First-principles data

Formula, Symmetry, Method, Formation energy [eV/atom]
As1 Pd1 Sc1, "F-43m, no. 216", PBEsol, -1.07